| Crystal | Space group | Case | Functional | Remark | Result | lab value |
|---|---|---|---|---|---|---|
| LiBi2NbO6 | R3 | R3 order with 40% unlike pairs | PBEsol | doubtful: a label or description may not fit the structure that was computed | onset of the high-absorption region (α ≥ 10/μm) 2.828 eV; 589 nm reflectivity 23.30 %; RI at 589 nm 2.866; Im(ñ) at 589 nm 0.000; RI at 193 nm 1.917; Im(ñ) at 193 nm 1.785 | - |
| Xe | Im-3m | at 1 GPa | LDA | - | onset of the high-absorption region (α ≥ 10/μm) 6.603 eV; 589 nm reflectivity 6.596 %; RI at 589 nm 1.691; Im(ñ) at 589 nm 0.000; RI at 193 nm 2.150; Im(ñ) at 193 nm 0.131 | Xe (solid, Fm-3m) at ambient pressure: refractive index 1.443 (at 546.1 nm, solid at the triple point) |
| Ba1 Lu2 O5 Pd1 | P4/mbm | - | Hartree-Fock | - | onset of the high-absorption region (α ≥ 10/μm) 14.17 eV; 589 nm reflectivity 6.523 %; RI at 589 nm 1.686; Im(ñ) at 589 nm 0.000; RI at 193 nm 1.736; Im(ñ) at 193 nm 0.000 | - |
| wadsleyite (Mg2SiO4) | - | at 20 GPa | r²SCAN | - | onset of the high-absorption region (α ≥ 10/μm) 7.978 eV; 589 nm reflectivity 6.280 %; RI at 589 nm 1.669; Im(ñ) at 589 nm 0.000; RI at 193 nm 1.854; Im(ñ) at 193 nm 0.014 | Mg2SiO4 (β, Imma) at ambient pressure: refractive index 1.702 (polycrystal, at 589 nm, mean index, very fine-grained pseudo-isotropic sample) |
| Ba3 Cd1 O4 | Amm2 | on the lattice of Ba3PbO4 | HSE06 | - | onset of the high-absorption region (α ≥ 10/μm) 3.489 eV; 589 nm reflectivity 12.37 %; RI at 589 nm 2.084; Im(ñ) at 589 nm 0.027; RI at 193 nm 2.124; Im(ñ) at 193 nm 0.315 | - |
| S7 Se1 Sn1 Zn7 | P3m1 | - | r²SCAN | - | onset of the high-absorption region (α ≥ 10/μm) 2.824 eV; 589 nm reflectivity 22.72 %; RI at 589 nm 2.813; Im(ñ) at 589 nm 0.144; RI at 193 nm 2.599; Im(ñ) at 193 nm 2.006 | - |
| Cd1 Ge1 Rb2 Se4 | I-4 | on the lattice of K2CdGeSe4 | TPSSh | - | onset of the high-absorption region (α ≥ 10/μm) 3.161 eV; 589 nm reflectivity 17.38 %; RI at 589 nm 2.430; Im(ñ) at 589 nm 0.000; RI at 193 nm 2.107; Im(ñ) at 193 nm 1.596 | - |
| BSe | P-3m1 | - | HSE06+D3(BJ) | - | onset of the high-absorption region (α ≥ 10/μm) 4.220 eV; 589 nm reflectivity 20.58 %; RI at 589 nm 2.660; Im(ñ) at 589 nm 0.000; RI at 193 nm 4.036; Im(ñ) at 193 nm 1.631 | - |
| Cr1 O8 Si1 Y2 | I-4 | at 6 GPa | mBJ | - | onset of the high-absorption region (α ≥ 10/μm) 2.232 eV; 589 nm reflectivity 19.71 %; RI at 589 nm 2.544; Im(ñ) at 589 nm 0.339; RI at 193 nm 2.185; Im(ñ) at 193 nm 0.619 | - |
| Ag1 Cu1 In2 S4 | I-42m | +3.38% shear strain between [001] and [110] | HSE06 | - | onset of the high-absorption region (α ≥ 10/μm) 2.934 eV; 589 nm reflectivity 19.30 %; RI at 589 nm 2.549; Im(ñ) at 589 nm 0.199; RI at 193 nm 2.450; Im(ñ) at 193 nm 1.282 | - |
| InAl5P2As4 | P3m1 | -1% biaxial strain in the (0001) plane | DD-PBE0 | - | onset of the high-absorption region (α ≥ 10/μm) 3.115 eV; 589 nm reflectivity 27.79 %; RI at 589 nm 3.228; Im(ñ) at 589 nm 0.070; RI at 193 nm 1.632; Im(ñ) at 193 nm 2.873 | - |
| Al1 Ga1 S3 | Cmc2_1 | - | HSE06+D3(BJ) | - | onset of the high-absorption region (α ≥ 10/μm) 4.667 eV; 589 nm reflectivity 18.08 %; RI at 589 nm 2.480; Im(ñ) at 589 nm 0.000; RI at 193 nm 3.146; Im(ñ) at 193 nm 1.468 | - |
| Cd3 Hg1 S4 | Amm2 | -1.5% biaxial strain in the (010) plane | mBJ | - | onset of the high-absorption region (α ≥ 10/μm) 3.174 eV; 589 nm reflectivity 16.73 %; RI at 589 nm 2.384; Im(ñ) at 589 nm 0.023; RI at 193 nm 2.304; Im(ñ) at 193 nm 1.077 | - |
| Al4NPAs2 | P-4m2 | - | r²SCAN | - | onset of the high-absorption region (α ≥ 10/μm) 2.887 eV; 589 nm reflectivity 27.67 %; RI at 589 nm 3.209; Im(ñ) at 589 nm 0.174; RI at 193 nm 2.089; Im(ñ) at 193 nm 2.791 | - |
| Ba1 La1 Nb1 O6 Sr1 | Cm | - | B1WC | - | onset of the high-absorption region (α ≥ 10/μm) 5.284 eV; 589 nm reflectivity 12.35 %; RI at 589 nm 2.083; Im(ñ) at 589 nm 0.000; RI at 193 nm 1.995; Im(ñ) at 193 nm 1.224 | - |
| NaAu3ZrSe2S2 | Cmm2 | - | r²SCAN | - | onset of the high-absorption region (α ≥ 10/μm) 2.112 eV; 589 nm reflectivity 29.23 %; RI at 589 nm 3.284; Im(ñ) at 589 nm 0.458; RI at 193 nm 2.062; Im(ñ) at 193 nm 1.099 | - |
| Al2 Mg1 O6 Sn1 | P-3m1 | at 3 GPa | SCAN+rVV10 | - | onset of the high-absorption region (α ≥ 10/μm) 5.465 eV; 589 nm reflectivity 9.065 %; RI at 589 nm 1.852; Im(ñ) at 589 nm 0.112; RI at 193 nm 1.989; Im(ñ) at 193 nm 0.318 | - |
| Cu1 In2 Na1 Se4 | C2 | - | r²SCAN | - | onset of the high-absorption region (α ≥ 10/μm) 1.854 eV; 589 nm reflectivity 30.02 %; RI at 589 nm 3.094; Im(ñ) at 589 nm 0.962; RI at 193 nm 1.994; Im(ñ) at 193 nm 1.807 | - |
| Mg2 O4 Sn1 Zn1 | P2/m | at 16 GPa | HSE06 | - | onset of the high-absorption region (α ≥ 10/μm) 1.755 eV; 589 nm reflectivity 26.49 %; RI at 589 nm 2.635; Im(ñ) at 589 nm 1.060; RI at 193 nm 2.010; Im(ñ) at 193 nm 1.130 | - |
| Bi1 In1 S3 | Cmc2_1 | - | N12-SX | - | onset of the high-absorption region (α ≥ 10/μm) 3.179 eV; 589 nm reflectivity 25.29 %; RI at 589 nm 3.023; Im(ñ) at 589 nm 0.000; RI at 193 nm 1.600; Im(ñ) at 193 nm 2.084 | - |
| Na2 Pb1 Se4 Si1 | I-42m | - | LAK | - | onset of the high-absorption region (α ≥ 10/μm) 1.971 eV; 589 nm reflectivity 35.73 %; RI at 589 nm 3.320; Im(ñ) at 589 nm 1.414; RI at 193 nm 1.613; Im(ñ) at 193 nm 1.079 | - |
| Au1 Ca2 I1 O2 | R-3m | +0.75% biaxial strain in the (10-10) plane | r²SCAN | - | onset of the high-absorption region (α ≥ 10/μm) 3.550 eV; 589 nm reflectivity 14.74 %; RI at 589 nm 2.247; Im(ñ) at 589 nm 0.000 | - |
| cubic NO2 | Im-3 | - | rev-vdW-DF2 | - | onset of the high-absorption region (α ≥ 10/μm) 3.553 eV; 589 nm reflectivity 12.56 %; RI at 589 nm 2.098; Im(ñ) at 589 nm 0.000; RI at 193 nm 0.395; Im(ñ) at 193 nm 1.280 | - |
| Lu2S3 | Pnma | on the lattice of Sb2S3 | r2SCAN+D3(BJ) | - | onset of the high-absorption region (α ≥ 10/μm) 3.012 eV; 589 nm reflectivity 23.71 %; RI at 589 nm 2.898; RI at 193 nm 2.120; Im(ñ) at 193 nm 1.926 | - |